When Mn substituting for Al at the Σ5 (210)[001] symmetric tilt grain boundary in L1_2-Al₃Sc (one segregated atom for every 1.12 nm² of boundary) is calculated with r²SCAN (remark: not checked against measurements), the segregation energy at the most stable site, relative to a substitutional site in bulk Al₃Sc (negative = favorable segregation) is -0.58 eV.